* pyrite-type PdAs2: r2SCAN+rVV10 mass density 7.86 g/cm^3, energy relative to competing phases -111 meV per atom, cohesive energy of the solid 3.88 eV/atom, D(EF) 0.14 per eV per atom [measured: density = 7.9 g/cm³]
* Ta3Nb2Ru (Imma): DFT (r2SCAN) mass density 13.42 g/cm^3, energy relative to competing phases 14 meV per atom, cohesive energy of the solid 7.38 eV/atom, D(EF) 0.77 per eV per atom